Simulation summary

interstitial H near the interface of HfO2 on In-terminated InP(001), 4.3 Å into the amorphous HfO2 from interface 1, the upper cation-terminated (001) face of InP against HfO2, bonded to 1 O at charge +1, bonded to 3 Hf at charge -1 / r²SCAN (remark: one site in one model; shallow levels aren't counted; includes a wider rearrangement of the stack) / lowest-energy charge state over the entire InP bandgap 1 e
V_O–F complex near the interface of Al2O3 with In-terminated InP(001), 0.1 Å into the amorphous Al2O3 from interface 1, the upper cation-terminated (001) face of InP against Al2O3 / HISS (remark: one site in one model; shallow levels aren't counted; includes a wider rearrangement of the stack) / lowest-energy charge state over the entire InP bandgap 1 e